First-principles data

GAM gives rhombohedral La₂AuAl₆Ge₄ [R3̄m] a DOS near E_F (about ±0.4 eV) of 0.473 states/eV per atom.
DFT-PBEsol gives a (110) slab of CrB-type HfAl [Cmcm] (12.3 Å film) a WF of 3.29 eV.
DFT-r2SCAN gives a (110) slab of cubic Sr₂InSn [Fm3̄m] (11.3 Å film) an average distance from each atom to its closest neighbor of 3.459 angstrom, a z_max − z_min of the slab's atomic positions of 8.934 angstrom and a shortest nearest-neighbor distance of 3.423 angstrom.
r²SCAN+D3(BJ) gives a sheet of InGa3Se4 [Cm] (2 layers) a computed E_g^dir of 1.833 eV.